DFT (PBE) run on Ni2Ag3Cu2Ga [#47], (001) plane strained biaxially by -2% (remark: doubtful) finished: mean in-plane stress (negative in compression) = -2.087 GPa
DFT (LDA) run on Sn2Ge2SeSTe2 [#6], (001) plane strained biaxially by +3% finished: mean in-plane stress (negative in compression) = 1.556 GPa
rev-vdW-DF2 run on WMoSeTe3 [P3m1], +2.4% biaxial strain in the (0001) plane, other dimensions held finished: mean in-plane stress (negative in compression) = 3.692 GPa
DFT (PBEsol) run on ordered Sc0.8In0.2N [#166], (0001) plane strained biaxially by +3% finished: mean in-plane stress (negative in compression) = 12.74 GPa
DFT (PBEsol) run on KCu2TaSe4 [#40], (010) plane strained biaxially by +1% (remark: doubtful) finished: mean in-plane stress (negative in compression) = 0.530 GPa
DFT (r2SCAN) run on ordered Ge1.5Si1.5N4 [#44], under biaxial strain of +3% in the (001) plane, other dimensions fixed finished: mean in-plane stress (negative in compression) = 17.17 GPa
DFT (PBEsol) run on YInSc5N7 [#8], under biaxial strain of +2% in the (001) plane, other dimensions fixed finished: mean in-plane stress (negative in compression) = 8.776 GPa
DFT (PBE) run on monoclinic HfO2 [P21/c], -1% biaxial strain in the (001) plane finished: mean in-plane stress (negative in compression) = -4.150 GPa
DFT (LDA) run on GaAl2 [P-3m1], +2.4% biaxial strain in the (0001) plane (remark: doubtful: the k-mesh, or the interpolation on it, may be too coarse) finished: mean in-plane stress (negative in compression) = 1.687 GPa
DFT (PBE) run on PbSi5N8 [#166], (0001) plane strained biaxially by -1.5% finished: mean in-plane stress (negative in compression) = -9.634 GPa
DFT (PBEsol) run on Ba2TaSnO6 [#123], (001) plane strained biaxially by +3% finished: mean in-plane stress (negative in compression) = 8.800 GPa
DFT (PBE) run on orthorhombic BaPbO3, under biaxial strain of +2.4% in the (001) plane, other dimensions fixed finished: mean in-plane stress (negative in compression) = 4.600 GPa
DFT (PBEsol) run on Cd2Ta2O7 [Fd-3m], +1.5% biaxial strain in the (001) plane finished: mean in-plane stress (negative in compression) = 4.217 GPa
DFT (PBE) run on Mg14AlSb [#187], (10-10) plane strained biaxially by -2.4% finished: mean in-plane stress (negative in compression) = -1.844 GPa
DFT (PBEsol) run on ScCu2InO4 [#12], under biaxial strain of -2.25% in the (001) plane, other dimensions fixed finished: mean in-plane stress (negative in compression) = -9.405 GPa
GFN1-xTB (tight binding) run on TaTi4C5 [#139], under biaxial strain of +1.6% in the (100) plane, other dimensions fixed finished: mean in-plane stress (negative in compression) = 9.578 GPa